Simulation summary

Within PBEsol, randomly placed B atoms on N sites in ZrN (Fm-3m) (12.0 per 100 lattice sites, or 24% of the N sites) is found to have a ρ_calc of 7.01 g/cm³ and a volume change relative to the perfect crystal with the same number of lattice sites (uncertainty at least 0.5 percentage points) of 4.7 %.
Within PBEsol, site-exchange disorder in MoSi2 (I4/mmm, #139) (S = 0.76, where S = 1 is full order and S = 0 a random alloy, magnetic moments started ferromagnetic) (remark: relaxed without spin) is found to have a ρ_calc of 6.14 g/cm³ and a volume change relative to the perfect crystal with the same number of lattice sites (uncertainty at least 0.5 percentage points) of 3.4 %.
Within PBEsol, O atoms dispersed at random in the lattice interstices of Ni3Al (Pm-3m, #221) (2.9 per 100 host sites, ferromagnetic initial configuration) is found to have a ρ_calc of 7.64 g/cm³ and a volume change relative to the perfect crystal with the same number of lattice sites (uncertainty at least 0.5 percentage points) of 2.3 %.
Within PBEsol, randomly placed Os atoms on Si sites in OsSi (Pm-3m) (6.1 per 100 lattice sites, or 12% of the Si sites, begun with parallel moments) (remark: relaxed without spin) is found to have a ρ_calc of 15.2 g/cm³ and a volume change relative to the perfect crystal with the same number of lattice sites (uncertainty at least 0.5 percentage points) of 2.6 %.
(Sc, P) co-doped monoclinic Hf0.5Zr0.5O2 (P21/c) with 9.38% Sc and 9.38% P on the cation sites (fully relaxed, single Hf13Zr13Sc3P3O64 SQS) was studied in r2SCAN+rVV10, where its mass density ρ equals 7.056 g/cm³ and its effective infrared-active mode frequency equals 346 1/cm.
Randomly distributed Pd_Al substitutional defects in Al (Fm-3m, #225) (N_defects/N_sites = 2.9/100) was studied in PBEsol, where its ρ_calc equals 3.03 g/cm³ and its volume change relative to the perfect crystal with the same number of lattice sites (uncertainty at least 0.5 percentage points) equals -1.0 %.
Within PBEsol, randomly distributed In_W substitutional defects in W (Im-3m, #229) (N_defects/N_sites = 3.0/100) is found to have a ρ_calc of 19.3 g/cm³ and a volume change relative to the perfect crystal with the same number of lattice sites (uncertainty at least 0.5 percentage points) of 0.7 %.
Within r2SCAN+rVV10, monoclinic Hf0.25Zr0.75O2, space group P21/c, doped with aluminum (12.5% of cation sites) and containing 3.12% compensating oxygen vacancies (fully relaxed, single Zr21Hf7Al4O62 SQS) is found to have a mass density ρ of 6.572 g/cm³ and an effective infrared-active mode frequency of 344 1/cm.
yttrium-doped tetragonal ZrO2 (space group P42/nmc) with Y on 12.5% of its cation sites and compensating vacancies on 3.12% of its O sites (epitaxial constraint: polar phase (001), biaxial strain 0%, orientation of lowest energy for this phase, 1 SQS, Zr28Y4O62) was studied in r2SCAN+rVV10 (remark: the tetragonal cell is distorted, and is tetragonal only on average), where its mass density ρ equals 5.878 g/cm³ and its effective infrared-active mode frequency equals 227 1/cm.
Within r2SCAN+rVV10, ZrO2, tetragonal, S.G. P42/nmc, cation sites 12.5% La and 6.25% Mo (fully relaxed, single Zr26La4Mo2O64 SQS) (remark: the tetragonal cell is distorted, and is tetragonal only on average) is found to have a mass density ρ of 6.090 g/cm³ and an effective infrared-active mode frequency of 207 1/cm.
Pca21-phase ZrO2 doped with 3.12% Y and 3.12% Gd (cation-site basis) and containing 1.56% compensating O vacancies (O-site basis) (fully relaxed, single Zr30YGdO63 SQS) was studied in r2SCAN+rVV10, where its mass density ρ equals 6.040 g/cm³ and its effective infrared-active mode frequency equals 298 1/cm.
Within rev-vdW-DF2, solid Al(C9H15N2)2(Me) (C9H15N2 has SMILES CC(C)(C)NCc1ccc[n-]1) (molecular solid, P21/c, 8 f.u. per primitive cell) is found to have a ρ_calc of 1.145 g/cm³ and a unit cell dimension along the unique axis of 14.762 Å.
Within r2SCAN+rVV10, tetragonal (P42/nmc) Hf0.5Zr0.5O2 with Y on 6.25% of the cation sites and P on 6.25% of the cation sites (stress-free, one quasi-random Hf14Zr14Y2P2O64 cell) (remark: the tetragonal cell is distorted, and is tetragonal only on average) is found to have a mass density ρ of 7.777 g/cm³ and an effective infrared-active mode frequency of 220 1/cm.
Within PBEsol, randomly distributed Cl_Si substitutional defects in TiSi2 (Fddd, #70) (c = 11.9/100 per lattice site, or 18% relative to Si sites only) is found to have a ρ_calc of 4.10 g/cm³ and a volume change relative to the perfect crystal with the same number of lattice sites (uncertainty at least 0.5 percentage points) of 4.6 %.
Within r2SCAN+rVV10, polar Pca2₁ HfO2 containing Lu on 6.25% of cation sites together with compensating O-site vacancies on 1.56% of O sites ((001) thin film under +2% biaxial strain, one quasirandom Hf30Lu2O63 supercell) is found to have a mass density ρ of 10.150 g/cm³ and an effective infrared-active mode frequency of 284 1/cm.